| Formula | Symmetry | Functional | Result |
|---|---|---|---|
| rhombohedral La2SH4 | R-3m | PET-OMat-S+D3(BJ) (machine-learned potential) | shear modulus (Hill average) 44.51 GPa; Young's modulus (Hill average) 111.5 GPa; elastic constant C11 161.4 GPa; elastic constant C12 51.58 GPa; elastic constant C13 31.08 GPa; elastic constant C33 131.5 GPa |
| rhombohedral Cs3KPb4O6 | R3 | MACE-MPA-0 (machine-learned potential) | shear modulus (Hill average) 9.58 GPa; Young's modulus (Hill average) 24.53 GPa; highest zone-centre vibration of the computed cell 551.6 cm⁻¹; energy of mixing from K2Pb2O3 and Cs2Pb2O3 in the I213 structure 4.262 meV/atom; Poisson's ratio (Hill average) 0.281; longitudinal speed of sound in a polycrystal 2.301 km/s |
| trigonal In2GaNSb2 | P3m1 | DFT (PBEsol) | shear modulus (Hill average) 22.20 GPa; Young's modulus (Hill average) 58.81 GPa; elastic constant C11 82.43 GPa; elastic constant C12 40.51 GPa; elastic constant C13 36.45 GPa; elastic constant C33 115.6 GPa |
| triclinic ZnSbSe2S | P-1 | MACE-MPA-0+D3(BJ) (machine-learned potential) | shear modulus (Hill average) 11.91 GPa; Young's modulus (Hill average) 31.37 GPa; Poisson's ratio (Hill average) 0.318 |
| Sc2InYN4 | R-3m | PET-OMAD-S (machine-learned potential) | shear modulus (Hill average) 113.7 GPa; Young's modulus (Hill average) 280.9 GPa; elastic constant C11 345.4 GPa; elastic constant C12 102.0 GPa; elastic constant C13 87.87 GPa; elastic constant C33 348.0 GPa |
| monoclinic La6P2SeS3 | C2 | PET-OMAD-S (machine-learned potential) | shear modulus (Hill average) 26.12 GPa; Young's modulus (Hill average) 70.06 GPa; highest zone-centre vibration of the computed cell 259.4 cm⁻¹; energy of mixing from La3PSe2 and La3PS2 in the Immm structure 0.696 meV/atom; Poisson's ratio (Hill average) 0.341; longitudinal speed of sound in a polycrystal 4.349 km/s |
| monoclinic SnGeS2 | Pm | rVV10 | shear modulus (Hill average) 17.37 GPa; Young's modulus (Hill average) 42.92 GPa; Poisson's ratio (Hill average) 0.235 |
| orthorhombic WRu3 | Pmm2 | MACE-MPA-0 (machine-learned potential) | shear modulus (Hill average) 147.0 GPa; Young's modulus (Hill average) 384.7 GPa; energy relative to the P63/mmc structure 59.33 meV/atom; Poisson's ratio (Hill average) 0.308; longitudinal speed of sound in a polycrystal 6.172 km/s; transverse speed of sound in a polycrystal 3.251 km/s |